Calculated properties

The (100) face of SrCuIn3 intermetallic in I4mm, tetragonal (thickness t = 4.5 Å) was studied in hybrid DFT (HSE06) (remark: doubtful: it includes the strain energy of another functional's geometry), where its surface energy equals 0.76 J/m^2.